Computed values

formula & system & theory & remark & ⁹¹Zr anisotropic hyperfine coupling constant b (A∥ = a + 2b) [MHz] \\
\hline
m-ZrO2 & Si substituting for Zr next to Sr substituting for Zr, charge -1, spin 1/2, about C1 symmetry, nucleus: Zr with 7 O at 2.03 to 2.24 Å, 2.21 Å from the atom with the most spin & DD-PBE0 on HSE06 geometries & this charge is never the stable one; the isotropic part lacks core polarization & 0.44 \\